With rev-vdW-DF2, we obtain for orthorhombic AlB3N4 (space group Pmm2) (P = 4.5 GPa) a longest B–X distance (X = first-shell neighbor) of 1.495 Å and a (V − V_0)/V_0 of -8.219 %.

Calculations on orthorhombic Pd2NiB3 (space group Cmcm) (+1% axial strain in the [010] direction) with GGA-PBEsol yield a longest B–X distance (X = first-shell neighbor) of 1.819 Å and an average Poisson strain of -0.393 %.

Calculations on orthorhombic Re3B (space group Cmcm) (-1% axial strain in the [100] direction) with GGA-PBE yield a longest B–X distance (X = first-shell neighbor) of 2.242 Å and an average Poisson strain of 0.316 %.

Calculations on orthorhombic MoCo2B4 (space group Immm) (-3% axial strain in the [001] direction) with GGA-PBE yield a longest B–X distance (X = first-shell neighbor) of 2.043 Å and an average Poisson strain of 0.777 %.

With r²SCAN+D3(BJ), we obtain for orthorhombic InB7P8 (space group Pmm2) (P = 3 GPa) a longest B–X distance (X = first-shell neighbor) of 1.937 Å and a (V − V_0)/V_0 of -7.811 %.

Calculations on orthorhombic AlBN2 (space group Amm2) (P = 6 GPa) with PBE+D3(BJ) yield a longest B–X distance (X = first-shell neighbor) of 1.576 Å and a (V − V_0)/V_0 of -10.27 %.

Calculations on orthorhombic ruthenium diboride (-0.8% axial strain in the [100] direction) with GGA-PBEsol yield a longest B–X distance (X = first-shell neighbor) of 1.868 Å and an average Poisson strain of 0.181 %.

With GGA-PBEsol, we obtain for V3B4 (space group Immm) (-1.6% biaxial strain in the (001) plane) a longest B–X distance (X = first-shell neighbor) of 1.737 Å and a strain component in the direction normal to (001) of 0.618 %.

Calculations on monoclinic AlB7N8 (space group Cm) (P = 1 GPa) with r²SCAN+D3(BJ) yield a longest B–X distance (X = first-shell neighbor) of 1.510 Å and a (V − V_0)/V_0 of -2.988 %.

Calculations on orthorhombic Al3B5N8 (space group Pmm2) (P = 4 GPa) with rev-vdW-DF2 yield a longest B–X distance (X = first-shell neighbor) of 1.632 Å and a (V − V_0)/V_0 of -8.371 %.

With LDA, we obtain for monoclinic FeCoPt2B4 (space group Pm) (biaxial ε_∥ = +0.8%, (100) plane) a longest B–X distance (X = first-shell neighbor) of 2.252 Å and a strain component in the direction normal to (100) of -0.698 %.

Calculations on AlB2P3 (space group Cmcm) (at 3 GPa) with rev-vdW-DF2 yield a longest B–X distance (X = first-shell neighbor) of 1.903 Å and a (V − V_0)/V_0 of -8.981 %.

Calculations on Al3B4N6P (space group Imm2) with GGA-PBE yield a longest B–X distance (X = first-shell neighbor) of 1.686 Å.

With GGA-PBEsol, we obtain for orthorhombic FeNiB2 (space group Pmc21) (+0.8% axial strain in the [010] direction) a longest B–X distance (X = first-shell neighbor) of 2.145 Å and an average Poisson strain of -0.252 %.

Calculations on orthorhombic ScBP2 (space group Amm2) (P = 4 GPa) with GGA-PBEsol yield a longest B–X distance (X = first-shell neighbor) of 1.971 Å and a (V − V_0)/V_0 of -4.830 %.

Calculations on monoclinic FeCoB (space group Cm) (+1.6% axial strain in the [010] direction) with GGA-PBEsol yield a longest B–X distance (X = first-shell neighbor) of 2.162 Å and an average Poisson strain of -0.469 %.